Calculations on the aqueous cleavage of the Si-Si bond of Si(OH)-Si at a corner of a ten-atom cage cut from silicon and capped with H, as on a (111) face (a cluster model of silicon) by acid hydrolysis with H3O⁺ (1 M etchant, +3 explicit H2O, direct reaction, no adduct formed) with ωB97M-V/C-PCM//B3LYP-D4 (remark: this method missed its lab check; probably too high, as the hydronium must stay beside the bond) yield a Gibbs energy of the reactant complex relative to the separated reactants (25 °C) of 33.7 kJ/mol, a Gibbs energy of the transition state relative to the separated reactants (Si-O forms, Si-Si breaks and 3 H transfers, 25 °C) of 176.5 kJ/mol and a Gibbs energy of the product complex relative to the separated reactants (25 °C) of -27.2 kJ/mol.
Calculations on the fcc Cu Σ5(210)[001] symmetric tilt grain boundary with substitutional Si (30-site bicrystal, 3.6 Å wide at its narrowest, GBs every 12 Å, one Si atom per 0.14 nm² of GB, strained along the GB normal at 0 K with lateral lattice constants fixed, ε = 0 at the pristine bicrystal length, positive = tensile) with PBEsol yield a normal stress (at 0% strain) of -0.8 GPa, a normal stress (at 3% strain) of 5.4 GPa, a normal stress (at 6% strain) of 10.5 GPa, a normal stress (at 9% strain) of 14.6 GPa, a normal stress (at 12% strain) of 17.3 GPa and a normal stress (at 15% strain) of 18.8 GPa.
With TASK, we obtain for interstitial O near the interface of amorphous HfO2 on amorphous In3GaZn2O8 (1.0 Å into the amorphous HfO2 from interface 1, bonded to 2 Hf + 1 O + 1 Zn at charge +2, bonded to 1 Hf + 1 In + 1 Zn at charge -2) (remark: one site in one model; shallow levels aren't counted) a stable charge with the Fermi level at the VBM of amorphous In3GaZn2O8 of 1 e and a stable charge with the Fermi level at the CBM of amorphous In3GaZn2O8 of -2 e.
Calculations on Pt_Ir in a-Ir₄₅Ta₅₅ (averaged over sites) with RPBE on r2SCAN geometries (remark: not checked against measurements; a learned potential made the glass; only 2 sites gave a value) yield a substitution energy (against bulk Pt and bulk Ir) of -0.05 eV.
Calculations on the reaction Zr(CH3O)* → Zr* + CH3O* on Al-terminated D023-ZrAl3(110) with optB88-vdW//rev-vdW-DF2 (remark: the same calculation in rev-vdW-DF2 missed its lab check) yield an activation barrier from the adsorbed reactant of 1.37 eV.
Calculations on an In atom (neighbours O at 2.11, 2.12, 2.15 and 2.16 Å; nearest metal Zn at 3.27 Å; 2.12 Å from the defect) with the most spin in its sphere at an O vacancy holding one H (charge 0; as H on metal; the missing O was bonded to 3 In; nearest metals In at 2.0 Å, In at 2.1 Å, In at 2.1 Å, Ga at 3.5 Å and In at 3.8 Å) in amorphous oxide with a metal composition of In:Ga:Zn = 3:1:1 with r²SCAN (remark: a learned potential made the glass; it may ionize in a larger cell; this form is never the stable one in HSE06) yield a net s spin on the atom (in its PAW sphere) of 0.141 electrons, a net p spin on the atom (in its PAW sphere) of 0.068 electrons and a net d spin on the atom (in its PAW sphere) of 0.007 electrons.
Calculations on a Si–Al defect pair (Si_{Hf}–Al_{Hf}) in ferroelectric orthorhombic hafnia (ground-state configuration in each charge state) with DD-r2SCAN (remark: not checked against measurements) yield a relaxation volume (charge -1, Fermi level at the valence band top) of 1.0 Å³, a relaxation volume (charge -1, Fermi level at the conduction band bottom) of -0.9 Å³, a slope of the formation energy with tensile biaxial strain in the (001) plane (charge -1, Fermi level at the valence band top) of -93 meV/% and a slope of the formation energy with tensile strain under uniaxial stress along [100] (charge -1, Fermi level at the valence band top) of -87 meV/%.
Calculations on the band of the umbrella of CH3 bonded to C (mixed with the wag of CH2 bonded to C and N; 8 modes per cell) at the reacting site after the step O-H* + Hf(NEt2)4 → O-Hf(NEt2)3* + HNEt2 on α-cristobalite SiO2(101) with 4.9 single silanols per nm² (1.6 nm² cell) with r2SCAN+rVV10 (remark: such values missed their lab check in r2SCAN+rVV10; the product may have lower forms) yield a harmonic wavenumber (intensity-weighted mean) of 1379 cm-1 and a harmonic wavenumber with D in place of H of 1099 cm-1.
Calculations on vacancy-mediated Zn diffusion in tetragonal Al3 Ru2 in I4/mmm (at a Ru lattice site with a paired Ru vacancy, rich limits bounded by the pure elements or by spontaneously forming vacancies, no competing compounds included) with optB86b-vdW on r2SCAN geometries (remark: the same calculation in r2SCAN missed its lab check; an upper bound; diffusion in real samples may be far faster) yield an activation energy of diffusion with equilibrium vacancies (Ru-rich) of 5.18 eV and an activation energy of diffusion with equilibrium vacancies (Al-rich) of 3.50 eV.
Calculations on gaseous Cu(NEtMe) (name: (ethylmethylamido)copper) with G0W0@ωB97X-D3(BJ)//ωB97X-D3(BJ) (remark: not checked against measurements) yield a binding energy of occupied level 1 (counted from the highest, with levels of like energy grouped) of 7.0 eV, a binding energy of occupied level 2 (counted from the highest, with levels of like energy grouped) of 8.8 eV, a binding energy of occupied level 3 (counted from the highest, with levels of like energy grouped) of 10.1 eV, a binding energy of occupied level 4 (counted from the highest, with levels of like energy grouped) of 10.3 eV, a binding energy of occupied level 5 (counted from the highest, with levels of like energy grouped) of 11.2 eV and a binding energy of occupied level 6 (counted from the highest, with levels of like energy grouped) of 11.9 eV.
Calculations on wurtzite ZnO:Si with 2.08% cation-site substitution and 2.08% of cation sites vacant for charge compensation (0 GPa, one Zn₄₆SiO₄₈ quasirandom supercell, spatially uniform +P to −P switching through P6_3/mmc) with LDA (remark: the same calculation in r2SCAN+rVV10 missed its lab check; real films switch at far lower fields) yield an intrinsic coercive field from the path's steepest slope (forward) of 19.3 MV/cm and an intrinsic coercive field from the path's steepest slope (backward) of 19.3 MV/cm.
Calculations on a Co-on-Si substitution (Co_{Si}) in zinc-blende SiGe (an ordered alloy, charge -2, spin 3/2, about Td symmetry, nucleus: Ge with 4 Si at 2.39 to 2.41 Å, 6.05 Å from the atom with the most spin, mean of 12 alike) with r2SCAN on HSE06 geometries yield a net spin on the atom (in its Voronoi cell) of 0.013 electrons.
Calculations on a Ga atom (bonded to 5 O at 1.83 to 2.21 Å) in a-InGaO (In:Ga = 1:2) (no defects, quench #8) with LAK on r2SCAN geometries (remark: such values missed their lab check; a learned potential made the glass) yield a quadrupole coupling C_Q of ⁷¹Ga of 19.4 MHz.
Calculations on an O atom (bonded to 1 Ga and 2 Zn; to 1 Ga and 3 Zn without the defect; 2.50 Å from the defect) at an O vacancy (charge +2; the missing O was bonded to 2 Ga and 1 Zn; nearest metals Ga at 1.9 Å, Zn at 2.2 Å, Zn at 3.3 Å, Zn at 3.5 Å and Zn at 3.5 Å) in amorphous Ga-Zn oxide (Ga:Zn = 1:5) with r²SCAN (remark: not checked against measurements; a learned potential made the glass; includes a lasting rearrangement of the glass; without the cell's charged background, about 0.2 eV higher per unit of positive charge; with the core hole its sign may differ) yield an initial-state O 1s binding-energy shift (relative to its element's mean in the defect-free film) of 0.16 eV and an initial-state O 1s binding-energy shift (relative to the same atom without the defect) of -0.06 eV.
Calculations on Zr on Al's site next to a vacancy of Al in wurtzite AlN in P63mc (charge 0, spin 1, about Cs symmetry, nucleus: Al with 4 N at 1.87 to 1.89 Å, 1.87 Å from the atom with the most spin, mean of 2 alike, the higher in isotropic coupling's size of 2 such) with HSE06 (remark: the isotropic part lacks core polarization) yield an isotropic ²⁷Al hyperfine coupling a of -14.9 MHz and an axial ²⁷Al hyperfine coupling b (A∥ = a + 2b) of 0.57 MHz.
With r2SCAN on r2SCAN+rVV10 geometries, we obtain for a surface Zr atom (bonded to 6 O and H; 1.4 Å below the adsorbate-free surface's top heavy atom) beside intact adsorbed SiH2(NHtBu)2 on clean m-ZrO₂(-111) (surface concentration Γ = 0.75 nm⁻²) a Bader charge of Zr (ground state) of 2.61 e and a Bader charge of Zr (with the core hole, counting its charge) of 2.63 e.
With r2SCAN with semicore states, we obtain for an O atom (bonded to 3 In and 1 Zn at 2.04 to 2.25 Å) in a-InZnO (In:Zn = 1:3) (no defects, quench #6) (remark: such values missed their lab check; a learned potential made the glass) a quadrupole coupling C_Q of ¹⁷O of 2.25 MHz.
Calculations on the reaction AlH(CH3)2* → AlH(CH3)* + CH3* on Al/Sc-terminated Al3Sc(111) precovered with 5.2 I per nm² (1.16 nm² cell) with harmonic transition-state theory on optB88-vdW//rev-vdW-DF2 (remark: the same calculation in rev-vdW-DF2 missed its lab check on clean surfaces' barriers; an adsorbed state may be short-lived; only an estimate, as no saddle converged) yield a log10 of the forward rate constant in s⁻¹ (200 °C) of 2.0, a log10 of the forward rate constant in s⁻¹ (300 °C) of 3.7 and a log10 of the forward rate constant in s⁻¹ (400 °C) of 4.9.
With PW6B95-D3(BJ)//ωB97X-D3(BJ), we obtain for the gas-phase protolysis Rh(EtCp)(cod) + HI → Rh(cod)I + EtCpH (EtCpH: 1-ethylcyclopentadiene, cod: 1,5-cyclooctadiene) (remark: the same calculation in ωB97M-V missed its lab check on transition metals' reaction enthalpies) a reaction enthalpy at 298 K of 51.1 kJ/mol.
Calculations on the band of the bend of OH bonded to two Al (mixed with the bend of CH bonded to two C; the 4th highest in wavenumber of 4 such; one mode per cell) at the reacting site after the step O-H* + Hf(MeCp)2Me(OMe) → O-Hf(MeCp)2(OMe)* + CH4 on hydroxylated α-Al₂O₃(0001) slab bearing 15.3 bridging OH per square nanometer of surface (cell area 1.4 nm²) with PBEsol (remark: not checked against measurements; the product may have lower forms; less sure, as it couples to atoms that were held; rough, from few k-points) yield an infrared intensity (per cell, summed over both in-plane directions) of 49 km/mol.
With ωB97M-V//ωB97X-D3(BJ), we obtain for the reaction of W(OH)₂F₄ with H₂O to form W(OH)₃F₃ and HF in the gas phase (remark: this method missed its lab check on transition metals' reaction enthalpies) a reaction enthalpy at 298 K of 21.8 kJ/mol, a Gibbs energy of reaction at 100 °C and 1 bar of 31.1 kJ/mol, a Gibbs energy of reaction at 200 °C and 1 bar of 33.3 kJ/mol, a Gibbs energy of reaction at 300 °C and 1 bar of 35.4 kJ/mol and a Gibbs energy of reaction at 400 °C and 1 bar of 37.3 kJ/mol.
With rev-vdW-DF2, we obtain for the transition state for diffusion of F into the Si-terminated PtSi(011) surface (axes b < a < c, the most weakly bound atom of an adsorbed layer of 10.1 F atoms/nm² (8 per cell), with the others left on the surface, between its most stable site on the surface and that up to 2.37 Å deep) (remark: the layer reconstructs the surface, and other reconstructions may be lower; the saddle leads to a state with a displaced host atom; the saddle leads to a state with another adatom moved) a largest displacement of a host atom (in the cell, from all its F atoms together) of 2.08 Å and a strain energy of the host lattice (in the cell, from all its F atoms together) of 5.29 eV.
Calculations on Cl-doped MgZnO₂ (Pmc2₁), 6.25% Cl_O, 2.6×10²¹ cm⁻³ (ordered alloy, periodic array of neutral dopants, site beside 2 Mg and 2 Zn, at the undoped r2SCAN lattice, site symmetry m, no spin-orbit coupling) with TASK on r2SCAN geometries (remark: not checked against measurements) yield a calculated band gap of the undoped host of 3.776 eV.
Calculations on a Ga–C defect pair (Ga_{Hf}–C_{O}) in HZO in Pc (-3 charge state, polar o-phase, Hf and Zr ordered on alternate (001) planes, O site with O–Hf = 2.12–2.24 Å (×2) and O–Zr = 2.15–2.26 Å (×2)) with r²SCAN (remark: such values missed their lab check) yield an initial-state O 1s binding-energy shift from the perfect crystal (one atom 2.3 Å from the defect's centre) of -0.43 eV, an initial-state O 1s binding-energy shift from the perfect crystal (one atom 2.4 Å from the defect's centre) of -0.86 eV, an initial-state O 1s binding-energy shift from the perfect crystal (one atom 2.5 Å from the defect's centre) of -0.40 eV, an initial-state O 1s binding-energy shift from the perfect crystal (one atom 2.6 Å from the defect's centre) of -0.94 eV, an initial-state O 1s binding-energy shift from the perfect crystal (one atom 2.8 Å from the defect's centre) of -0.45 eV and an initial-state O 1s binding-energy shift from the perfect crystal (one atom 3.0 Å from the defect's centre, the lower in value of 2 sorts there) of -0.90 eV.
With HSE06 on r2SCAN+rVV10 geometries, we obtain for La/Ta co-substituted Pca2₁ ZrO₂ (La on 6.25% of cation sites, Ta on 6.25% of cation sites) (biaxially strained (-2%) (001) film, single Zr₂₈La₂Ta₂O₆₄ SQS, coherent polarization reversal by exchange of the polar and nonpolar spacer layers) (remark: not checked against measurements) a switching barrier of 29.6 meV per formula unit.
Calculations on a C–C defect pair (C_{Si}–C_{Si}) in 3C-silicon carbide in F-43m (3C polytype, charge +2, Cs symmetry, local vibrational mode: the 4th highest of 6, mostly of atoms other than the defect's C and C, in a phonon gap) with r²SCAN (remark: its lab check passed, but had no case like this; the structure may be metastable in r2SCAN) yield a harmonic wavenumber of 717 cm-1.
Calculations on [Fe(C₂HO₄)(H₂O)₄]⁺(aq) (octahedral, quintet, ligand bound by 2 carboxyl O, protonated at carboxyl O; ligand, in any protonation state: oxalate) with ωB97M-V/SMD//B3LYP-D4 with no outer waters yield an intrinsic atomic orbital charge on Fe of 1.44 e, an intrinsic atomic orbital charge on the oxalate ligand of -0.80 e, a mean intrinsic atomic orbital charge per water ligand of 0.09 e, an intrinsic atomic orbital charge on the most positive H of 0.443 e and a spin population on Fe of 3.79.
With DD-RSH-CAM, we obtain for a P interstitial defect (Pᵢ) in cubic Mg1 Se4 Zn3 in P-43m (chemically ordered alloy) (remark: a lower state may be missing; a charge may not be stable; this method missed its lab check on levels) a zero phonon line (hole capture at charge 0) of 1.98 eV and a relaxation energy (hole capture at charge 0) of 1.45 eV.
Calculations on Fe at a substitutional site (Fe_{Ge}) in germanium-I (at the measured lattice, charge -2, spin 2, about D2d symmetry, nucleus: Ge with 4 Ge at 2.44 to 2.46 Å, 3.97 Å from the atom with the most spin, mean of 8 alike) with PBEsol on HSE06 geometries (remark: another electronic state than HSE06's) yield a net spin on the atom (in its Voronoi cell) of 0.019 electrons.
With r2SCAN+rVV10, we obtain for a bilayer of GaSe-type Ga2SSe (Se-Ga-Ga-S from the bottom) on GaSe sliding from AbbA BccB to AbbA CaaC stacking (atomic planes listed from the bottom, A/B/C for anions, layers strained to share one in-plane unit cell) (remark: not checked against measurements) an interlayer binding energy (in AbbA CaaC stacking) of 14.97 meV/Å², a sliding barrier (out of AbbA CaaC stacking) of 13.01 meV per unit cell, a sliding barrier per area (out of AbbA CaaC stacking) of 1.093 meV/Å² and a sliding barrier (out of AbbA BccB stacking) of 12.74 meV per unit cell.
Calculations on Zn substituting for Al at the (211) twin boundary in θ-CuAl2 (1.36 solute atoms per nm²) with PBEsol (remark: not checked against measurements; may include another fault beside the boundary) yield a segregation energy from the same sort of site in bulk CuAl2 (negative if bound) (most stable site) of -0.22 eV.
Calculations on a free-standing (01-11) film of 6 cation layers cut from hexagonal (P-3m1) La2O3 (indexed on a 3.9 × 3.9 × 6.1 Å cell, 2×1 cell, with 3 HF taken up on each face per 55 Å² cell) with LDA on r2SCAN+rVV10 geometries (remark: not checked against measurements; sensitive to the arrangement of H) yield a magnitude of the difference between its faces' vacuum levels of 0.01 eV.